DFT results

- monoclinic Cu2MgSiS4 (#7): r2SCAN+rVV10 electron effective mass 0.26 m₀